r²SCAN gives Rh4Cu (space group R-3m) an E_f of 0.03 eV/atom.
r²SCAN gives orthorhombic NbRhSb (space group Pnma) an E_f of -0.38 eV/atom.
r2SCAN+rVV10 predicts that tetragonal Pd7InAs2 (space group I4/mmm) has an E_f of -0.46 eV/atom.
r2SCAN+rVV10 gives cubic Au3Tl2Te2 (space group I213) an E_f of -0.15 eV/atom.
r²SCAN predicts that tetragonal Mo5B3 (space group I4/mcm) has an E_f of -0.37 eV/atom.
HSEsol predicts that tetragonal ordered GaSb0.5P0.5 (space group P-4m2) has an E_f of -0.29 eV/atom.
r2SCAN+rVV10 predicts that tetragonal Li2PbGeS4 (space group I-42m) has an E_f of -0.96 eV/atom.
HSE predicts that MgBe2Se3 (space group Cc) has an E_f of -1.05 eV/atom.
r²SCAN gives tetragonal Pt5Zn2Sn (space group I4/mmm) an E_f of -0.46 eV/atom.
r²SCAN predicts that tetragonal Ti3GeO8 (space group I-42m) has an E_f of -2.84 eV/atom.
r²SCAN gives trigonal InSnO3 (space group P-31m) an E_f of -1.59 eV/atom.
HSEsol predicts that triclinic ZnTaO3 (space group P-1) has an E_f of -2.30 eV/atom.